formula  space group  case  theory  remark  result
Ti3MoSi8  C222  neutral Si vacancy (next to 5 Si and 5 Ti), 36-atom cell  DFT (PBE)  -  mean density of states in a window of roughly ±0.4 eV centred on E_F 0.391 states/eV per atom
orthorhombic ZrTiSe₃S  Amm2  -  DFT (PBE)  -  mean density of states in a window of roughly ±0.4 eV centred on E_F 0.244 states/eV per atom
1T-NiTe₂  P3̄m1  platinum-on-nickel substitution, 1 in every 9 substituted  BLYP  -  mean density of states in a window of roughly ±0.4 eV centred on E_F 0.502 states/eV per atom
orthorhombic GeSi₃C₃Sn  Pmm2  neutral vacancy on the tin sublattice, simulation box of 32 atoms  GFN1-xTB (tight binding)  -  mean density of states in a window of roughly ±0.4 eV centred on E_F 0.177 states/eV per atom
Li2GaPTe  P4/mmm  -  LAK  doubtful  mean density of states in a window of roughly ±0.4 eV centred on E_F 0.180 states/eV per atom
SbAs4  C2/m  Bi substituting for Sb, 1 in 6  DFT (PBEsol)  -  mean density of states in a window of roughly ±0.4 eV centred on E_F 0.164 states/eV per atom
orthorhombic MnPBr  Pca2₁  -  DFT-LDA  not the ground state  mean density of states in a window of roughly ±0.4 eV centred on E_F 0.828 states/eV per atom; spin polarization near the Fermi level -82.89 %; largest atomic spin magnetic moment 1.224 μ_B
hexagonal Pt₆Au₅Zn  P6̄m2  -  LDA+SOC  -  mean density of states in a window of roughly ±0.4 eV centred on E_F 0.532 states/eV per atom
NbPS  Immm  neutral P vacancy, 30-atom cell  DFT (PBE)  -  mean density of states in a window of roughly ±0.4 eV centred on E_F 0.504 states/eV per atom
tetragonal KNa₃In₂Al₂  P4̄m2  -  DFT (PBE)  -  mean density of states in a window of roughly ±0.4 eV centred on E_F 0.220 states/eV per atom
trigonal Ga₆N₅P  P3m1  -  DFT (PBEsol)  -  mean density of states in a window of roughly ±0.4 eV centred on E_F 0.055 states/eV per atom
orthorhombic Cs₂Rb  Fmmm  neutral vacancy on the rubidium sublattice, simulation box of 27 atoms  revPBE+D3(BJ)  -  mean density of states in a window of roughly ±0.4 eV centred on E_F 1.078 states/eV per atom
trigonal VMoN₂  P3̄m1  tungsten-on-molybdenum substitution (site 2 of 2), 1 in every 8 substituted  DFT (PBE)  -  mean density of states in a window of roughly ±0.4 eV centred on E_F 0.475 states/eV per atom
tetragonal LaC₂  I4/mmm  -  DFT (PBE)  -  mean density of states in a window of roughly ±0.4 eV centred on E_F 0.344 states/eV per atom
tetragonal TiHf₂C₂N  I4mm  molybdenum-on-hafnium substitution (next to 2 C and 4 N), 1 in every 10 substituted  DFT (PBE)  -  mean density of states in a window of roughly ±0.4 eV centred on E_F 0.224 states/eV per atom
cubic Mg₃Cu₃As₄  P4̄3m  -  DFT (PBE)  -  mean density of states in a window of roughly ±0.4 eV centred on E_F 0.464 states/eV per atom
rhombohedral CdMnO₂  R3̄m  -  DFT (PBE)  not the ground state; doubtful  mean density of states in a window of roughly ±0.4 eV centred on E_F 0.142 states/eV per atom; spin polarization near the Fermi level 73.02 %
tetragonal RuCuAl₂  P4/mmm  neutral interstitial carbon atom, simulation box of 32 atoms  DFT (PBE)  -  mean density of states in a window of roughly ±0.4 eV centred on E_F 0.301 states/eV per atom
C14 HfAl2  P63/mmc  -  DFT (PBE)  -  mean density of states in a window of roughly ±0.4 eV centred on E_F 0.360 states/eV per atom
mitrofanovite Pt₃Te₄  R3̄m  neutral vacancy on the platinum sublattice (next to 6 Te), simulation box of 28 atoms  DFT (PBE)  -  mean density of states in a window of roughly ±0.4 eV centred on E_F 0.481 states/eV per atom
trigonal HfZrTiN₃  P3m1  neutral vacancy on the hafnium sublattice, simulation box of 24 atoms  optB88-vdW  -  mean density of states in a window of roughly ±0.4 eV centred on E_F 0.321 states/eV per atom
TaNbW₂S₈  -  neutral tantalum on the tungsten site in a sheet, simulation box of 36 atoms  rev-vdW-DF2  -  mean density of states in a window of roughly ±0.4 eV centred on E_F 0.428 states/eV per atom
monoclinic HfTiN₂  P2/m  neutral interstitial hydrogen atom, simulation box of 24 atoms  rev-vdW-DF2  -  mean density of states in a window of roughly ±0.4 eV centred on E_F 0.363 states/eV per atom
Fe12SnPbBi2  P-6m2  -  DFT (r2SCAN)  -  mean density of states in a window of roughly ±0.4 eV centred on E_F 0.476 states/eV per atom; spin polarization near the Fermi level -29.92 %; largest atomic spin magnetic moment 2.698 μ_B